Compound; Symmetry; Functional; Result
Tl2AgSn3S8; R3m; r2SCAN+rVV10; g(E_F) 0.28 per eV per atom
K3Ce3PuS8; R-3m; r2SCAN+rVV10; "electron occupation of the 5f subshell per plutonium atom 5.2; centroid of the occupied Pu 5f PDOS (E_F = 0) -1.05 eV; electron occupation of the 3p subshell per sulfur atom 4.7; centroid of the occupied S 3p PDOS (E_F = 0) -2.63 eV"
Li2AgPS4; #31; r²SCAN; atomic volume 20 A^3/atom
Y6PdAu5; #65; r²SCAN; "Im ε_inter at ħω = 3 eV 6.0; Im ε_inter at ħω = 5 eV 8.3"
TmRh4Ge2; #62; r²SCAN; "average Bader volume per Tm atom 13.5 Å³; average Bader volume per Rh atom 17.0 Å³; average Bader volume per Ge atom 12.8 Å³"
MoNiSi; #11; r²SCAN; enthalpy of formation -0.5 eV/atom
C12H14Cl4N2O2U; #2; r2SCAN+rVV10 shifted to the HSE06 gap; "n(0) 1.73; clamped-ion dielectric permittivity ε(∞) 3.00; real refractive index (589 nm) 1.76; long-wavelength birefringence 0.216; birefringence at 589 nm 0.238; Abbe's number 32"
RbV2WO8; #12; HSE; "largest sphere-integrated W moment magnitude 0.29 μB; largest sphere-integrated V moment magnitude 0.19 μB"
C12H13Cl3N4O; #2; r2SCAN+rVV10 shifted to the HSE06 gap; "589 nm refractive index along an indicatrix axis inclined at 57° to a 1.62; principal refractive index at 589 nm (34° from b) 1.83; 589 nm refractive index along an indicatrix axis inclined at 33° to a 2.38"
CuSbTe3; #11; r2SCAN+rVV10; "average partial charge on copper by Bader partitioning 0.24 e; average partial charge on antimony by Bader partitioning 0.53 e; average partial charge on tellurium by Bader partitioning -0.25 e"
TlCrGeSe3; #11; r2SCAN + SOC; "magnetic anisotropy constant K 0.027 MJ/m³; anisotropy energy E_ani 0.025 meV per magnetic atom; spin magnetization μ₀M 0.24 T"
KAsBrF3; #2; r²SCAN; "magnitude of the As quadrupole coupling constant 173 MHz; highest-frequency As NQR line 86.6 MHz; EFG tensor eigenvalue V_zz for Br -8.39 ×10²¹ V/m²; quadrupole asymmetry parameter for bromine 0.36; magnitude of the Br quadrupole coupling constant 62.6 MHz; highest-frequency Br NQR line 32.0 MHz"